First-principles data

At the r2SCAN meta-GGA level, Ce2O2Se in P-3m1 shows a density of 6.51 g/cm³, an energy above competing phases of -87 meV/atom and a cohesive energy of 6.55 eV/atom. At the r²SCAN+U level, Mg₃₀CoTiO₃₂ (magnesium cobalt titanium oxide) in No. 123 shows a density of 3.74 g/cm³ and an energy above competing phases of 40 meV/atom. According to r2SCAN meta-GGA, Al₄C₂SeS in No. 82 has a density of 3.19 g/cm³, an energy above competing phases of 8 meV/atom and a cohesive energy of 5.02 eV/atom. According to r2SCAN meta-GGA, CsAuAl₂Te₄ (cesium gold aluminum telluride) in No. 15 has a density of 4.61 g/cm³, an energy above competing phases of 70 meV/atom and a cohesive energy of 3.18 eV/atom.